Calculated properties

Hf2 S1 Se5 Ta1, neutral selenium vacancy (site 1 of 5) in a sheet, 27-atom cell | r²SCAN (remark: doubtful) | near-Fermi-level density of states (DOS, window half-width ≈ 0.4 eV) 0.339 states/eV per atom
orthorhombic PtSi (Pnma), Rh substituting for Pt, 25% Rh | LDA | near-Fermi-level density of states (DOS, window half-width ≈ 0.4 eV) 0.238 states/eV per atom
Ga1 Ni1 Pd1 (P4/nmm), germanium substituting for gallium, 1 in 8 | optB88-vdW | near-Fermi-level density of states (DOS, window half-width ≈ 0.4 eV) 0.591 states/eV per atom
Si5C (P-4m2), neutral Si vacancy (site 3 of 6), 48-atom cell | PBEsol (remark: doubtful) | near-Fermi-level density of states (DOS, window half-width ≈ 0.4 eV) 0.162 states/eV per atom
Zr8CO3 (C2/m), neutral O vacancy (site 1 of 2), 36-atom cell | PBEsol | near-Fermi-level density of states (DOS, window half-width ≈ 0.4 eV) 0.701 states/eV per atom
TiNb5Mo6 (Immm) | HSE06 | near-Fermi-level density of states (DOS, window half-width ≈ 0.4 eV) 0.756 states/eV per atom
Al1 Sr3 Zn3 (P-1) | PBEsol | near-Fermi-level density of states (DOS, window half-width ≈ 0.4 eV) 0.721 states/eV per atom
Bi1 Ga1 Ge2 Te5 (R3m), neutral interstitial bismuth, 36-atom cell | r2SCAN+rVV10 | near-Fermi-level density of states (DOS, window half-width ≈ 0.4 eV) 0.303 states/eV per atom
Sc2 Te1 (C2/m) | HSE12s | near-Fermi-level density of states (DOS, window half-width ≈ 0.4 eV) 0.624 states/eV per atom
Ca1 In4 Rh1 (Pmma) | r²SCAN | near-Fermi-level density of states (DOS, window half-width ≈ 0.4 eV) 0.256 states/eV per atom
Au1 Nb1 Pd14 (P4/mmm), neutral antisite gold on the palladium sublattice (site 2 of 5), 32-atom cell | HSE12 | near-Fermi-level density of states (DOS, window half-width ≈ 0.4 eV) 0.538 states/eV per atom
Al1 Cu1 Pd1 Zn1 (P4mm) | vdW-DF3-opt2 | near-Fermi-level density of states (DOS, window half-width ≈ 0.4 eV) 0.271 states/eV per atom
WC-type RuB, cobalt substituting for ruthenium, 1 in 18 | r2SCAN+rVV10 | near-Fermi-level density of states (DOS, window half-width ≈ 0.4 eV) 0.298 states/eV per atom
La4Ge3 (I-43d), Bi substituting for Ge, 1 in 12 | PBEsol (remark: doubtful) | near-Fermi-level density of states (DOS, window half-width ≈ 0.4 eV) 0.625 states/eV per atom
In3 Mg1 Rh4 (I4/mmm), neutral antisite magnesium on the indium sublattice (site 1 of 2), 32-atom cell | EV93 | near-Fermi-level density of states (DOS, window half-width ≈ 0.4 eV) 0.269 states/eV per atom
ordered Sn$_{0.5}$Ge$_{2.5}$C (Cm), boron substituting for carbon (next to 4 Ge), 1 in 8 | r²SCAN | near-Fermi-level density of states (DOS, window half-width ≈ 0.4 eV) 0.076 states/eV per atom
Ni2Ge (P63/mmc), Ru substituting for Ge, 1 in 12 | PBEsol | near-Fermi-level density of states (DOS, window half-width ≈ 0.4 eV) 0.716 states/eV per atom | spin polarization around the Fermi energy -1.50 % | total magnetization of the cell 1.192 μ_B | maximum site-projected spin moment 0.543 μ_B
YMn7O12 (Im-3), Pb substituting for Mn (4-fold site), 1 in 14 | PBEsol (remark: not the ground state) | near-Fermi-level density of states (DOS, window half-width ≈ 0.4 eV) 0.397 states/eV per atom | spin polarization around the Fermi energy -8.88 % | maximum site-projected spin moment 3.685 μ_B
B2 C1 Ca1 Pt2 (I4/mmm), neutral boron vacancy, 30-atom cell | HSE06 | near-Fermi-level density of states (DOS, window half-width ≈ 0.4 eV) 0.144 states/eV per atom
Pt2Se3Te (P2/m), neutral Se vacancy (site 3 of 3), 24-atom cell | optB88-vdW | near-Fermi-level density of states (DOS, window half-width ≈ 0.4 eV) 0.359 states/eV per atom
As1 Fe2 P1 Sr1 (I4mm), tin substituting for arsenic, 1 in 5 | r2SCAN+SOC | near-Fermi-level density of states (DOS, window half-width ≈ 0.4 eV) 0.659 states/eV per atom
Au4 Ga3 La2 Zn1 (P-4m2), cadmium substituting for gallium (5-fold site), 1 in 12 | PBEsol | near-Fermi-level density of states (DOS, window half-width ≈ 0.4 eV) 0.563 states/eV per atom
beta-Ti3Au (Pm-3n), W substituting for Au, 25% W | PBEsol | near-Fermi-level density of states (DOS, window half-width ≈ 0.4 eV) 1.257 states/eV per atom
Ba1 Bi2 Pd4 (P4$_2$/mnm), antimony substituting for bismuth, 1 in 8 | HSE06 | near-Fermi-level density of states (DOS, window half-width ≈ 0.4 eV) 0.414 states/eV per atom